Simulation summary

formula; symmetry; case; theory; remark; result; experiment
TmIr2P2; P4/nmm, #129; -; r²SCAN; 4f levels left out; calculated band gap 0.00 eV; -
Bi3ScS6; P21/m, #11; temperature: 600, bands: hse06, carriers: holes, doping: 19; phonons at Γ and the response to a field (r2SCAN+rVV10); -; "static permittivity, as AMSET was given it 55.3; polar phonon's effective energy 27 meV"; -
ordered Hf0.8Ti0.2C; R-3m, #166; spin-orbit: if heavy; Ziman's formula (on r2SCAN's electron-phonon coupling, with PBEsol's spin-orbit correction); -; rise of the phonon-limited resistivity with temperature at 300 K in r2SCAN, with any correction for spin-orbit coupling 0.506 % per K; -
SrTi(BO3)2; R-3; -; r²SCAN; -; "lattice thermal conductivity along a at 300 K by the Boltzmann equation in r2SCAN 6.53 W/(m K); lattice thermal conductivity along b at 300 K by the Boltzmann equation in r2SCAN 6.53 W/(m K); lattice thermal conductivity along c at 300 K by the Boltzmann equation in r2SCAN 3.36 W/(m K); free path beyond which half of the heat is carried at 300 K by the Boltzmann equation in r2SCAN 18.9 nm; mean lattice thermal conductivity with one isotope of each element at 300 K by the Boltzmann equation in r2SCAN 5.53 W/(m K); share of the heat-carrying phonons' scattering that is by four-phonon collisions at 300 K by the Boltzmann equation in r2SCAN 8.2 %"; -
K2PtAs2 (110); Cmcm, #63; -; r²SCAN; -; surface energy 0.25 J/m2; -
CuNbO3 (010); C2/m, #12; -; r²SCAN; -; surface energy 0.81 J/m2; -
Tl2SnTe3 (110); Pnma, #62; -; r²SCAN; perhaps lowered by a distortion; surface energy 0.18 J/m2; -
BaMgGe; P4/nmm; -; r²SCAN; -; net magnetic moment 0.00 μB/atom; -
rock-salt ScS; Fm-3m; -; r²SCAN; -; "resistivity at 300 K of a square wire 8 nm wide in r2SCAN, with any correction for spin-orbit coupling 38.2 μΩ cm; Drude lifetime of the electrons at 300 K in r2SCAN, with any correction for spin-orbit coupling 3.4 fs; phonon-limited resistivity at 77 K by Ziman's formula in r2SCAN, with any correction for spin-orbit coupling 5.37 μΩ cm; plasma energy in r2SCAN, with any correction for spin-orbit coupling 6.70 eV; rise of the phonon-limited resistivity with temperature at 300 K in r2SCAN, with any correction for spin-orbit coupling 0.358 % per K; ratio of the highest to the lowest resistivity by direction 1.00"; -
B20 RuGe; -; -; r2SCAN, without spin-orbit coupling, averaged at 300 K, over all directions; -; mean hole mass 1.966 mₑ; -
Tb2HgO4; C2/m, #12; -; r2SCANh; -; formation energy -2.91 eV/atom; -
Y3Se2S2; C2/m, #12; -; r²SCAN; -; net magnetic moment 0.00 μB/atom; -
CdSnSb2; I-42d, #122; -; r2SCAN+rVV10; -; volume 34.4 Å³/atom; -
ScNi2In2; P-3m1, #164; -; r²SCAN; -; formation energy -0.41 eV/atom; -
CoRu3; P63/mmc; -; r2SCAN, from the Fermi surface; -; mean plasma frequency 4.68 eV; -
As2OSe2; P-1, #2; -; r2SCAN+rVV10; -; "density 4.90 g/cm³; energy above competing phases 79 meV/atom; cohesive energy 3.32 eV/atom"; -
Sc4SbTe3; I4/mmm, #139; -; r2SCAN+D4, for the best-conducting or the mean polarisation; above a zero of ε1 at 1.47 eV that is too damped to count; energy of the lowest plasmon for the best-conducting or the mean polarisation 16.47 eV; -
CeHf7O16; P-1; -; r²SCAN; -; formation energy -3.76 eV/atom; -
Mg2ZnSe2S; Cmc21, #36; -; HSE06; -; calculated least direct gap 3.58 eV; -
calcite-type indium borate; -; -; a thermal average over PBEsol's bands (fitted to HSE06's); -; "electrons' conductivity mass on HSE06's bands 0.458 mₑ; holes' conductivity mass on HSE06's bands 1.654 mₑ"; -
Sr4Rh; Cmce, #64; -; r²SCAN; -; "ratio of the second-greatest to the greatest of the three principal plasma energies 0.96; share of sunlight that a flat surface absorbs 41 %; transmittance of daylight through a film 10 nm thick 50 %; plasmonic quality −ε1/ε2 at 633 nm 0.63; reflectance at 633 nm 55 %; contrast of the reflectance between polarisations at 633 nm 4 points"; -
ScFe3Si2 (103); Pmmn, #59; -; r²SCAN; -; surface energy 2.16 J/m2; -
NaSr2NdTi4O12; P-42m, #111; -; r2SCAN+rVV10; -; "density 5.22 g/cm³; energy above competing phases 17 meV/atom"; -
Cu2SiS3 (310); Cmc21, #36; -; r2SCAN+rVV10; -; surface energy 0.58 J/m2; -
In3CrO6; Ia-3, #206; gap: own, wavelength: 589, thickness: 500; r2SCAN+U with independent particles and r2SCAN+U's gap; -; "spread of the onset of absorption between polarisations 0.00 eV; absorption coefficient at 589 nm 0.00 per μm; limiting solar efficiency of a film 500 nm thick 4.4 %; electronic permittivity by independent particles 4.54"; -
MgAs2; P21/c, #14; -; r2SCAN+rVV10 with the gap of HSE06, with independent particles; -; "film's extinction coefficient k at 365 nm 1.07; film's refractive index n at 365 nm 3.42"; -
monoclinic hafnium oxide; P21/c, #14; -; r2SCAN+U; -; "density 10.10 g/cm³; energy above competing phases -397 meV/atom"; density = 10.3 g/cm³ (monoclinic, powder)
ZrWO4; I41/amd, #141; -; derived from Berry phases for the Born charges (r2SCAN+U); -; largest principal Born charge of W 4.99 e; -
GaSiTe; R-3m; start: r²SCAN; G0W0@r2SCAN; -; "least direct gap by G0W0 from r2SCAN 1.91 eV; excess of the least direct gap over the band gap by G0W0 from r2SCAN 0.45 eV"; -
Hg2Cd2ZnTe5; I-4m2; -; r2SCAN's bands fitted to HSE06's (with spin-orbit coupling); -; band gap of the bands used, in HSE06 with spin-orbit coupling 0.60 eV; -
CuGa2AsSe2; I-4m2, #119; -; Boltzmann equation in r2SCAN; -; "share of the lattice thermal conductivity that is tunnelling between modes at 300 K by the Boltzmann equation in r2SCAN 1.12 %; ratio of the lattice thermal conductivity in r2SCAN at 300 K in the best direction to that in the worst 1.49; lattice thermal conductivity in r2SCAN at 300 K in the worst direction 7.19 W/(m K); mean width of the phonons, as a share of their frequency, in r2SCAN at 300 K 1.5 %; mean lattice thermal conductivity at 300 K by the Boltzmann equation in r2SCAN 9.54 W/(m K)"; -
YAgW2O8; C2/m, #12; -; r2SCAN with independent particles and HSE06's gap; -; "Abbe number 30.2; spread of the onset of absorption between polarisations 0.13 eV; electronic permittivity by independent particles 4.48; limiting solar efficiency of a film 500 nm thick 0.0 %; absorption coefficient at 589 nm 0.00 per μm"; -